ωB97X-D3(BJ) predicts that gaseous ZrF4(PMe3) (name: tetrafluoro(trimethylphosphine)zirconium) has a ZPE correction of 3.352 eV. r²SCAN+SOC gives YRhGa (Pnma) (geometry optimized at the r²SCAN level, axis convention b < a < c) an average Fermi velocity of 4.36 ×10⁵ m/s. r²SCAN predicts that molybdenum on an iridium site at a coherent twin boundary (CTB) on (111) in Ir (Fm-3m) has a Bader charge of Mo at the site nearest the fault plane of 1.21 e, a d_min(Mo–X) at the site nearest the fault plane, X = any neighboring atom of 2.696 Å, a Bader charge on Mo in the bulk-like region far from the fault of 1.22 e, a shortest bond length of Mo in the bulk-like region away from the fault of 2.7 Å and a defect relaxation volume away from the fault, in the bulk-like region of 0.9 Å3. r²SCAN gives wurtzite ZnO with 50% Mg on the cation sublattice (film orientation (0001), biaxial strain +1%, one Zn24Mg24O48 SQS, switching path: uniform, via layered hexagonal) a P_sp (half the switching charge along c) of 75.8 μC cm⁻². r²SCAN-D4//ωB97X-D3(BJ) gives the gas-phase dissociative electron attachment e⁻ + GaMe(SMe) → GaMe + SMe⁻ (remark: not checked against measurements) a thermodynamic energy threshold E_thr at 0 K of 0.29 eV. r²SCAN+rVV10//rev-vdW-DF2 predicts that the reaction 2 Al(CH3)2Cl(g) + 1/2 [CoCl2]2(g) + H2(g) → Co(s) + 2 Al(CH3)Cl2(g) + 2 CH4(g) (remark: this method missed its lab check, putting depositions too far uphill) has an electronic reaction energy ΔE_r of -3.74 eV, a reaction Gibbs energy at 200 °C with all gaseous species at partial pressures of 1 bar of -3.55 eV, a reaction Gibbs energy at 300 °C with all gaseous species at partial pressures of 1 bar of -3.54 eV and a reaction Gibbs energy at 400 °C with all gaseous species at partial pressures of 1 bar of -3.53 eV. r²SCAN predicts that Ca5Au2 (C2/c) (r2SCAN structure, axes b < c < a) has an average Fermi velocity of 3.97 ×10⁵ m/s. r²SCAN+rVV10 predicts that a Cl atom (in Cl2HHfSe; bonded to Hf; one of 2 alike) of the adsorbed product of the step O-HfCl3* + H2Se → O-HfCl2(SeH)* + HCl (earlier: HfCl4 binds at O-H and loses Cl as HCl) on α-cristobalite SiO2(101) surface with 4.9 single silanol groups per nm² (surface coverage 0.61 nm⁻²) (remark: the product may have lower forms) has a d(Cl–Hf) of 2.32 Å and a height h above the top non-H atom of the adsorbate-free slab of 2.8 Å. HSE06 on r²SCAN+rVV10 geometries gives a free-standing (110) film of 2 cation layers cut from non-polar orthorhombic (Pbcn) Hf0.5Zr0.5O2 (indexed on a 5.0 × 5.7 × 5.2 Å cell, Hf and Zr in alternate planes, bare) (remark: not checked against measurements; the film left that phase as it relaxed, and what it became depends on the search) a surface excess energy per unit area relative to the parent crystal, averaged over both sides of 1.320 J m-2, a total energy relative to the bulk m-phase (P21/c) of 893.6 meV per cation and an abs(E_vac(top face) − E_vac(bottom face)) of 0.00 eV. transition-state theory on RPBE//r²SCAN+rVV10 gives the reaction SiCl2(g) + Cl* → SiCl3* (insertion in a surface bond) at a surface Si atom on Si(001)-(2×1)-Cl surface, one P atom located just below the surface reaction site (surface supercell of 2.36 nm²) (remark: not checked against measurements) a log10 of the number of barrier crossings per second per free site from the gas at 1 Torr, 400 °C of -5.8, a log10 of the number of barrier crossings per second per free site from the gas at 1 Torr, 600 °C of -4.2, a log10 of the number of barrier crossings per second per free site from the gas at 1 Torr, 800 °C of -3.1 and a log10 of the number of barrier crossings per second per free site from the gas at 1 Torr, 1000 °C of -2.3. rev-vdW-DF2 predicts that SiF3 on Si-terminated NiSi2(111) (remark: this method missed its lab check) has a ΔE_form with HF, SiH4 and H2 gases as the energy reference of -4.41 eV. r²SCAN (VASP) gives tantalum on an aluminum site at an antiphase domain boundary lying on (111) in Al3Sc (Pm-3m) (R = 1/2[1-10]) a Bader charge of Ta at the site nearest the fault plane of -0.8 e, a minimum Ta–Al separation for the site nearest the fault plane of 2.797 Å, a distance of the Ta atom from its nominal position when occupying the site nearest the fault plane of 0.07 Å, a Bader charge on Ta in the bulk-like region far from the fault of -0.7 e, a smallest tantalum–aluminum separation well away from the fault of 2.820 Å and a distance of the Ta atom from its ideal site in the bulk-like region far from the fault of 0.00 Å. r²SCAN with half a core hole predicts that an O atom (neighbours Ga at 1.82 Å (which has 4 O), Zn at 1.92 Å (4 O), In at 2.15 Å (4 O); 2.68 Å from the defect) at an O vacancy (charge +2; the missing O was bonded to 2 Ga and 1 Zn; nearest metals Zn at 2.6 Å, Ga at 3.0 Å, Zn at 3.1 Å, Ga at 3.1 Å and In at 3.1 Å) in amorphous InGaZnO_x (In/Ga/Zn molar ratio 1/1/4) (remark: such values missed their lab check; a learned potential made the glass; includes a lasting rearrangement of the glass) has a shift in the O K-edge absorption threshold with respect to the same atom without the defect of -0.31 eV and a centre-of-gravity shift of the O K-edge absorption spectrum with respect to the same atom in the defect-free cell of -0.03 eV. RPBE//rev-vdW-DF2 predicts that the fragmentation of surface-bound CH3NH into surface-bound CH3 and NH on the (001) face of beta-Mo2N terminated by molybdenum and nitrogen has a forward barrier E_a,fwd, referenced to the adsorbed reactant of 1.64 eV. r²SCAN gives monoclinic (P21/c) Hf0.5Zr0.5O2 with Y on 6.25% of the cation sites, Ti on 3.12% of the cation sites and compensating vacancies on 1.56% of the O sites (stress-free, one quasi-random Zr15Hf14Y2TiO63 cell) a tr(ε^S)/3 (static, relative) of 19.0, a lowest eigenvalue of the clamped static dielectric tensor of 16.3, an intermediate principal value of the clamped static dielectric tensor of 19.5 and a largest principal static ε_r at constant strain of 21.1. LAK on r²SCAN geometries gives a Ga atom (bonded to 5 O; 2.55 Å from the defect) at interstitial H (charge +1; as a hydroxyl; nearest metals Ga at 2.4 Å, In at 2.4 Å, Ga at 2.6 Å, Ga at 2.6 Å and In at 2.8 Å) in amorphous In-Ga oxide (In:Ga = 2:1) (remark: such values missed their lab check; a learned potential made the glass; includes a lasting rearrangement of the glass) a ⁷¹Ga QCC (C_Q) of -24.5 MHz. binary-encounter-Bethe (BEB) theory on Hartree-Fock orbitals with an ωB97M-V threshold gives gaseous GeCp2 (name: bis(cyclopentadienyl)germanium) (remark: not checked against measurements) a total electron-impact ionization cross section Q_ion(50 eV) of 24.8 Å², a total electron-impact ionization cross section Q_ion(70 eV) of 25.8 Å², a total electron-impact ionization cross section Q_ion(100 eV) of 24.7 Å², a total electron-impact ionization cross section Q_ion(200 eV) of 19.2 Å², a total electron-impact ionization cross section Q_ion(500 eV) of 11.1 Å² and a total electron-impact ionization cross section Q_ion(1000 eV) of 6.68 Å². r²SCAN+rVV10 gives a freestanding (-101)-oriented monoclinic ZrO2 (P21/c) thin film with a thickness of 8 cation layers (biaxially strained by -3%, no adsorbates) (remark: not checked against measurements) an avg. cation Bader charge, cation layer no. 1 from surface, avg. of both faces of 2.61 e, an avg. cation Bader charge, cation layer no. 2 from surface, avg. of both faces of 2.67 e, an avg. cation Bader charge, cation layer no. 3 from surface, avg. of both faces of 2.67 e and an avg. cation Bader charge, cation layer no. 4 from surface, avg. of both faces of 2.67 e. PBEsol with a finer k-mesh on r²SCAN+rVV10 geometries predicts that a ferroelectric o-phase (Pca21) ZrO2 (001) layer between two grounded Zr-terminated ZrN (111) contacts (thickness: 8 cation planes, electrodes: ZrN (B1) strained to the film, model: abrupt single-domain, P reference: cubic fluorite) (remark: the same calculation in HSE06 missed its lab check; the electrode is strained by up to 6.2%; a band edge is near the Fermi level in r2SCAN+rVV10, so carriers may spill into the film) has an electron barrier height for polarization directed away from the interface of 0.55 eV, an electron Schottky barrier height with polarization pointing toward the interface of 0.29 eV, a p-type Schottky barrier with polarisation pointing away from the interface of 3.30 eV and a Schottky barrier for holes Φ_Bp (P toward the contact) of 3.56 eV. r²SCAN on r²SCAN+rVV10 geometries gives a free-standing (111) film of 5 cation layers cut from cubic (Fm-3m) HfO2 (at +3% biaxial strain, bare, held to its symmetry) (remark: not checked against measurements; keeps its phase only while its symmetry is held) a surface energy per unit area (mean of both faces, relative to the equally strained crystal) of 1.36 J m-2, a ΔE vs. unstrained bulk m-phase (P21/c) of 680.1 meV per cation and an abs(E_vac(top face) − E_vac(bottom face)) of 0.00 eV. r²SCAN gives the substitutional-interstitial Si-H pair (Si on the Al site) in Al (Fm-3m) (supercell of 108 sites, pair distance 4.36 Å, 1 shared host neighbour, H with 4 neighbouring Al) a relaxation volume change ΔV_rel on pairing of 0.0 Å3, a max. displacement of a matrix atom of 0.16 Å, a net Bader charge of silicon of -1.69 e, a minimum Si-Al distance of 2.72 Å, an off-center displacement of Si of 0.04 Å and a net Bader charge of hydrogen of -1.17 e. PBE0-D3(BJ)//ωB97X-D3(BJ) gives the gas-phase dissociative ionization e⁻ + LaCl3(C2H4) → LaCl2(C2H4)⁺ + Cl + 2 e⁻ (remark: not checked against measurements) a thermodynamic energy threshold E_thr at 0 K of 10.84 eV. RPBE ΔSCF on r²SCAN+rVV10 geometries predicts that a Cl atom (bonded to 3 Ru of the surface) of reacted AlMe2Cl (split into CH3Al (on Ru), CH3 (on Ru) and Cl (on Ru)) on clean (0001) surface of ruthenium (surface coverage 0.99 nm⁻²) (remark: not checked against measurements; other products may be lower) has a core-level Cl 2p3/2 binding-energy shift (relative to Cl bonded to Al in gaseous AlMe2Cl, after adding the adsorbate-free surface's work function) of -1.46 eV. CCSD(T)//ωB97X-D3(BJ) gives the gas-phase DEA reaction InHCl + e⁻ → InCl + H⁻ (remark: not checked against measurements) a thermodynamic energy threshold E_thr at 0 K of 0.00 eV. transition-state theory on HSE06-D3(BJ)//r²SCAN+rVV10 gives the reaction Hf(NMe2)4 → Hf(NMe2)3* + NMe2* (Hf(NMe2)4 = tetrakis(dimethylamido)hafnium) at a full inhibitor layer of ethanol (bound by EtOH + OH* → C2H5O* + H2O; 3.4 per nm²), less one molecule per cell, on Mo native oxide, modeled as a-MoO3 with 4.1 OH/nm² (1.46 nm² supercell, gas pressure 10 Pa) (remark: not checked against measurements; a structure isn't fully relaxed; from a constrained structure, not a true saddle; one patch of a glass that a learned potential made; other bonds change too; the product can fall back, so it assumes a further step that takes 1 s; with estimated vibrations) a log10 of net reaction events per site per second at 150 °C, disregarding competing reactions of -0.6, a log10 of net reaction events per site per second at 250 °C, disregarding competing reactions of -0.4 and a log10 of net reaction events per site per second at 350 °C, disregarding competing reactions of -0.3. ωB97X-D3(BJ) predicts that the pre-reaction complex of the gas-phase ligand exchange MoCl4 + SiH2I2 → MoCl3I + SiH2ClI (triplet state) has a Mo–Cl distance (bond broken in the reaction) of 2.25 Å, a molybdenum-chlorine bond order from Mayer analysis for the bond that the reaction breaks of 1.03, a Si–I distance (bond broken in the reaction) of 2.45 Å, a silicon-iodine bond order from Mayer analysis for the bond that the reaction breaks of 1.01, a r(Mo–I) for the bond made in the reaction of 2.90 Å and a Mo–I Mayer BO (bond made in the reaction) of 0.47. PBE0-D3(BJ)//ωB97X-D3(BJ) predicts that gas-phase ligand exchange between MoO2I2 and SiH(CH3)3 to form MoH(O)2I and SiI(CH3)3 (remark: not checked against measurements) has an enthalpy of activation at 298 K (singlet pathway, from separated reactants) of 69.3 kJ mol⁻¹. ωB97M-V/SMD//B3LYP-D4 gives the wet-etch step in which aqueous H3PO4 breaks the Si-N bond of SiH2(NH2)-NHSiH3 (a cluster representing high-hydrogen-content nitride or polysilazane) (3 added explicit waters, c(etchant) = 1 mol/L, along the associative path) (remark: this method missed its lab check; probably overstates the barrier, as another protonated group would leave first; ωB97M-V's Si-N barriers are far below those from measured etch rates) a ΔE‡_elec(gas) contribution to ΔG‡ (25 °C) of 118.4 kJ mol⁻¹, a continuum solvation contribution to the Gibbs energy of activation at 25 °C of -77.0 kJ mol⁻¹, a vibrational zero-point term in the activation Gibbs energy at T = 25 °C of -8.0 kJ mol⁻¹, a thermal enthalpy part of the Gibbs energy barrier at 25 °C of -3.7 kJ mol⁻¹ and an entropic barrier −TΔS‡ at 25 °C of 7.2 kJ mol⁻¹. B2GP-PLYP-D3(BJ)//ωB97X-D3(BJ) gives the gas-phase electron-impact dissociative ionization MoBr(CO)4 + e⁻ → Br⁺ + Mo(CO)4 + 2e⁻ (remark: not checked against measurements) a thermodynamic energy threshold E_thr at 0 K of 14.15 eV. ωB97M-V//ωB97X-D3(BJ) gives the gas-phase dissociation SnMe2Et⁻ → SnMeEt⁻ + CH3 (remark: not checked against measurements) a dissociation energy at 0 K of 2.51 eV. ωB97X-D3(BJ) predicts that gaseous RuBr2(CO)4⁺ (doublet, cation of: dibromotetracarbonylruthenium) has a ZPE correction of 1.000 eV. ωB97M-V//ωB97X-D3(BJ) predicts that gaseous NiCp(OH) (name: (cyclopentadienyl)(hydroxo)nickel) (remark: spin-contaminated) has an energy change on structural relaxation of the cation after vertical ionization of -0.25 eV.